DFT results

When AlScLa₂O₆ in I4/m (-1% [100] uniaxial strain) is calculated with DFT (PBEsol), the lattice constant c is 7.871 Å, the density is 6.277 g/cm3, the mean NN distance is 2.028 Å, the shortest Al nearest-neighbour distance is 1.890 Å, the largest Al–ligand distance in the first coordination shell is 1.912 Å and the average lateral strain is 0.252 %.
We ran DFT (PBEsol) on Cr₂CN in P6̄m2 (+2.4% (101̄0) biaxial strain) and found that its lattice constant c is 10.56 Å, its density is 6.563 g/cm3, its mean NN distance is 2.015 Å, its shortest Cr nearest-neighbour distance is 1.992 Å, its largest Cr–ligand distance in the first coordination shell is 2.056 Å and its perpendicular strain ε_⊥ along the (101̄0) normal is -1.222 %.